Calculated properties

Task: estimate the r²SCAN result for HfZr₂Sn (space group P4/mmm).
Answer: magnitude of CQ(Zr) 29.5 MHz, highest Zr NQR frequency 8.75 MHz, principal component of the electric field gradient at the tin site -1.66 ×10²¹ V/m² and η of the EFG at Sn 0.00

Q: What does r²SCAN give for V₈CN₂ (space group C2/m)?
A: The ħω_p (intraband, unscreened) is 3.07 eV, the lowest unscreened intraband plasma energy over electric-field directions is 2.76 eV, the lowest plasmon excitation energy is 20.31 eV, the opaque-surface solar absorptance α_sol is 40 %, the fraction of daylight transmitted by a 10-nm-thick film is 16 % and the spectral extent of optical hyperbolicity is 0.00 eV.

Task: estimate the r²SCAN result for Cr2P (space group P-62m).
Answer: average net Bader charge per Cr atom 0.75 e and average net Bader charge per P atom -1.50 e

Task: estimate the r²SCAN+rVV10 result for Na₆MnTe₄ (space group P6₃mc).
Answer: average net Bader charge per Na atom 0.84 e, average net Bader charge per Mn atom 0.88 e and average net Bader charge per Te atom -1.48 e